According to DD-PBE0 on HSE06 geometries, hydrogen at an interstitial site in sapphire (Al2O3) (defect charge 0, electron spin 1/2, point symmetry ~S6) (remark: this charge is never the stable one) has a net spin magnetization summed over all Al sites of 0.01 electrons, a net spin magnetization summed over all H sites of 0.67 electrons and a net spin magnetization summed over all O sites of 0.32 electrons. According to DFT-HSE06, arsenic substituting for aluminum in AlN (spin-1/2 center with charge -1, near-Cs symmetry) (remark: this charge is never the stable one) has a net spin magnetization summed over all Al sites of 0.14 electrons, a net spin magnetization summed over all As sites of 0.47 electrons and a net spin magnetization summed over all N sites of 0.39 electrons.